First-principles data

- PtZrGe [Pnma]: r2SCAN+D4 crystallographic density D_x 11.68 g/cm3, density of states at the Fermi energy 0.07 per eV per atom
- GeTaN3 [R-3m]: r²SCAN crystallographic density D_x 7.83 g/cm3, energy above the convex hull of competing phases 116 meV/atom, cohesive energy 5.88 eV per atom
- Ti4ScP5 [P-3m1]: r2SCAN+rVV10 crystallographic density D_x 4.07 g/cm3, energy above the convex hull of competing phases 22 meV/atom, cohesive energy 5.55 eV per atom, density of states at the Fermi energy 0.41 per eV per atom
- WP2Se7 [P1]: r2SCAN+rVV10 crystallographic density D_x 5.16 g/cm3, energy above the convex hull of competing phases 55 meV/atom, cohesive energy 3.61 eV per atom
- Ga2SiS5 [I222]: r2SCAN+rVV10 crystallographic density D_x 3.23 g/cm3, energy above the convex hull of competing phases 14 meV/atom, cohesive energy 4.06 eV per atom
- NiGaO3 [Imma]: r2SCAN+U crystallographic density D_x 5.80 g/cm3, energy above the convex hull of competing phases 125 meV/atom, density of states at the Fermi energy 0.21 per eV per atom
- Co2Mo2Zr3Si2 [P2_1]: r²SCAN crystallographic density D_x 7.30 g/cm3, energy above the convex hull of competing phases 78 meV/atom, cohesive energy 5.75 eV per atom, density of states at the Fermi energy 0.75 per eV per atom
- FeNiCs2O4 [R-3]: r2SCAN+U crystallographic density D_x 5.08 g/cm3, energy above the convex hull of competing phases 39 meV/atom
- NbInBiTe5 [P-1]: r2SCAN+rVV10 crystallographic density D_x 6.59 g/cm3, energy above the convex hull of competing phases 29 meV/atom, cohesive energy 3.45 eV per atom, density of states at the Fermi energy 0.12 per eV per atom
- Sr4Y2Se12P2 [P2_1]: r²SCAN crystallographic density D_x 4.19 g/cm3, energy above the convex hull of competing phases 63 meV/atom, cohesive energy 4.17 eV per atom
- Fe2PrSrO5F [Imm2]: r²SCAN crystallographic density D_x 6.00 g/cm3, energy above the convex hull of competing phases 55 meV/atom
- TiGa2BaO6 [R3]: r²SCAN crystallographic density D_x 5.05 g/cm3, energy above the convex hull of competing phases 66 meV/atom, cohesive energy 5.63 eV per atom
- TcLiO3 [R3c]: r²SCAN crystallographic density D_x 5.16 g/cm3, energy above the convex hull of competing phases 49 meV/atom, cohesive energy 5.08 eV per atom, density of states at the Fermi energy 0.32 per eV per atom
- TiZn2Sr2N4 [P2_1]: r²SCAN crystallographic density D_x 5.12 g/cm3, energy above the convex hull of competing phases 36 meV/atom, cohesive energy 4.29 eV per atom
- Ti4FeC3 [Pmma]: r²SCAN crystallographic density D_x 5.05 g/cm3, energy above the convex hull of competing phases 131 meV/atom, cohesive energy 6.49 eV per atom, density of states at the Fermi energy 0.36 per eV per atom
- Mn6LaTe8 [Fm-3m]: r²SCAN crystallographic density D_x 6.09 g/cm3, cohesive energy 3.41 eV per atom, density of states at the Fermi energy 0.26 per eV per atom